## MoVSiGe3 (space group Cm, monoclinic)
HSE12 results
atomic volume: 14 Å³ per atom

## PbIn2ZnCl6 (space group R3, rhombohedral)
DFT-PBEsol results
atomic volume: 28 Å³ per atom

## AlCuNiZr (space group F-43m, cubic)
DFT-r2SCAN results
atomic volume: 14 Å³ per atom

## Pt10RhIr (space group I4/mmm, tetragonal)
HSEsol results
atomic volume: 15 Å³ per atom

## Ga6ScMg (space group P4/mmm, tetragonal)
optB86b-vdW results
atomic volume: 17 Å³ per atom

## SrBa3Si2S8 (space group C2, monoclinic)
HISS results
atomic volume: 28 Å³ per atom

## ZnCd7Se8 (space group P3m1, trigonal)
PET-MAD-S 1.6 (machine-learned potential) results
atomic volume: 28 Å³ per atom

## Sn2SSe3 (space group Pmn21, orthorhombic)
PET-OMAD-S+D3(BJ) (machine-learned potential) results
atomic volume: 23 Å³ per atom

## SrMg2InSn (space group Fmm2)
PET-OMAD-S (machine-learned potential) results
atomic volume: 27 Å³ per atom

## LuNbAl4 (space group F-43m)
B3PW91 results
atomic volume: 17 Å³ per atom

## Co3Fe6SiGe2 (space group C2/m, monoclinic)
HSE12s results
atomic volume: 13 Å³ per atom

## GaYCO (space group R-3m, rhombohedral)
CHGNet 0.3.0 (machine-learned potential) results
atomic volume: 14 Å³ per atom